Calculated properties

At the r2SCAN+rVV10 level, AgGeMg2Te4 [I-42m, #121] shows a 400–700 nm absorption cross section per volume of a sphere in water in the small-particle limit of 6.4 μm²/μm³ and a 700–1350 nm absorption cross section per volume of a sphere in water in the small-particle limit of 3.6 μm²/μm³.

At the DFT-r2SCAN level, SrAu3Ga5 [Cmcm] shows a 400–700 nm absorption cross section per volume of a sphere in water in the small-particle limit of 12 μm²/μm³ and a 700–1350 nm absorption cross section per volume of a sphere in water in the small-particle limit of 3.5 μm²/μm³.

According to DFT-r2SCAN, IrSiTa [Pnma, #62] has a 400–700 nm absorption cross section per volume of a sphere in water in the small-particle limit of 10 μm²/μm³ and a 700–1350 nm absorption cross section per volume of a sphere in water in the small-particle limit of 2.9 μm²/μm³.

At the DFT-r2SCAN level, BaPtZnGe2 [I-4m2] shows a 400–700 nm absorption cross section per volume of a sphere in water in the small-particle limit of 17 μm²/μm³ and a 700–1350 nm absorption cross section per volume of a sphere in water in the small-particle limit of 8.3 μm²/μm³.

According to DFT-r2SCAN, Ca2Ge3Ni4Sb [P-4m2, #115] has a 400–700 nm absorption cross section per volume of a sphere in water in the small-particle limit of 26 μm²/μm³ and a 700–1350 nm absorption cross section per volume of a sphere in water in the small-particle limit of 5.6 μm²/μm³.

According to DFT-r2SCAN, Pd6TiTl [P4/mmm, #123] has a 400–700 nm absorption cross section per volume of a sphere in water in the small-particle limit of 9.8 μm²/μm³ and a 700–1350 nm absorption cross section per volume of a sphere in water in the small-particle limit of 2.9 μm²/μm³.

According to DFT-r2SCAN, Y2Pd3ZnAl4 [P-4m2] has a 400–700 nm absorption cross section per volume of a sphere in water in the small-particle limit of 32 μm²/μm³ and a 700–1350 nm absorption cross section per volume of a sphere in water in the small-particle limit of 3.9 μm²/μm³.

At the DFT-r2SCAN level, AlRhRuZr [F-43m, #216] shows a 400–700 nm absorption cross section per volume of a sphere in water in the small-particle limit of 11 μm²/μm³ and a 700–1350 nm absorption cross section per volume of a sphere in water in the small-particle limit of 3.7 μm²/μm³.

According to DFT-r2SCAN, InSn2Y5 [I4/mcm, #140] has a 400–700 nm absorption cross section per volume of a sphere in water in the small-particle limit of 21 μm²/μm³ and a 700–1350 nm absorption cross section per volume of a sphere in water in the small-particle limit of 6.7 μm²/μm³.

At the DFT-r2SCAN level, C4MoTi4 [I4/m, #87] shows a 400–700 nm absorption cross section per volume of a sphere in water in the small-particle limit of 13 μm²/μm³ and a 700–1350 nm absorption cross section per volume of a sphere in water in the small-particle limit of 6.4 μm²/μm³.

At the DFT-r2SCAN level, AlCa3Zn8 [R3m, #160] shows a 400–700 nm absorption cross section per volume of a sphere in water in the small-particle limit of 10 μm²/μm³ and a 700–1350 nm absorption cross section per volume of a sphere in water in the small-particle limit of 2.9 μm²/μm³.

At the r2SCAN+rVV10 level, AgBaCuSb2 [I-4m2, #119] shows a 400–700 nm absorption cross section per volume of a sphere in water in the small-particle limit of 15 μm²/μm³ and a 700–1350 nm absorption cross section per volume of a sphere in water in the small-particle limit of 3.9 μm²/μm³.

According to DFT-r2SCAN, Sr3In2Al2 [C2/m] has a 400–700 nm absorption cross section per volume of a sphere in water in the small-particle limit of 24 μm²/μm³ and a 700–1350 nm absorption cross section per volume of a sphere in water in the small-particle limit of 6.1 μm²/μm³.

According to DFT-r2SCAN, InSnZr4 [P4/mcc, #124] has a 400–700 nm absorption cross section per volume of a sphere in water in the small-particle limit of 17 μm²/μm³ and a 700–1350 nm absorption cross section per volume of a sphere in water in the small-particle limit of 6.0 μm²/μm³.

According to DFT-r2SCAN, NiPb2Zr6 [P-62m, #189] has a 400–700 nm absorption cross section per volume of a sphere in water in the small-particle limit of 15 μm²/μm³ and a 700–1350 nm absorption cross section per volume of a sphere in water in the small-particle limit of 5.3 μm²/μm³.

According to DFT-r2SCAN, CuMg3Si2 [Pnma, #62] has a 400–700 nm absorption cross section per volume of a sphere in water in the small-particle limit of 16 μm²/μm³ and a 700–1350 nm absorption cross section per volume of a sphere in water in the small-particle limit of 5.1 μm²/μm³.

According to DFT-r2SCAN, Ba2CaZn3 [Cmmm, #65] has a 400–700 nm absorption cross section per volume of a sphere in water in the small-particle limit of 35 μm²/μm³ and a 700–1350 nm absorption cross section per volume of a sphere in water in the small-particle limit of 6.9 μm²/μm³.

At the DFT-r2SCAN level, domeykite (AsCu3) shows a 400–700 nm absorption cross section per volume of a sphere in water in the small-particle limit of 17 μm²/μm³ and a 700–1350 nm absorption cross section per volume of a sphere in water in the small-particle limit of 5.1 μm²/μm³.

According to DFT-r2SCAN, CoNiTa4 [P4/mcc, #124] has a 400–700 nm absorption cross section per volume of a sphere in water in the small-particle limit of 12 μm²/μm³ and a 700–1350 nm absorption cross section per volume of a sphere in water in the small-particle limit of 3.7 μm²/μm³.

According to DFT-r2SCAN, Ga2Mg2Pd3 [C2/m, #12] has a 400–700 nm absorption cross section per volume of a sphere in water in the small-particle limit of 21 μm²/μm³ and a 700–1350 nm absorption cross section per volume of a sphere in water in the small-particle limit of 5.4 μm²/μm³.

At the DFT-r2SCAN level, Au4Cu2La3 [C2/m, #12] shows a 400–700 nm absorption cross section per volume of a sphere in water in the small-particle limit of 30 μm²/μm³ and a 700–1350 nm absorption cross section per volume of a sphere in water in the small-particle limit of 3.8 μm²/μm³.

According to DFT-r2SCAN, AlGa9Mg2 [P4/mmm, #123] has a 400–700 nm absorption cross section per volume of a sphere in water in the small-particle limit of 2.8 μm²/μm³ and a 700–1350 nm absorption cross section per volume of a sphere in water in the small-particle limit of 0.67 μm²/μm³.

According to DFT-r2SCAN, Au3Ba2GaSn4 [P-4m2, #115] has a 400–700 nm absorption cross section per volume of a sphere in water in the small-particle limit of 17 μm²/μm³ and a 700–1350 nm absorption cross section per volume of a sphere in water in the small-particle limit of 6.5 μm²/μm³.

According to r2SCAN+rVV10, Co2PdTe6 [P-31m, #162] has a 400–700 nm absorption cross section per volume of a sphere in water in the small-particle limit of 16 μm²/μm³ and a 700–1350 nm absorption cross section per volume of a sphere in water in the small-particle limit of 5.2 μm²/μm³.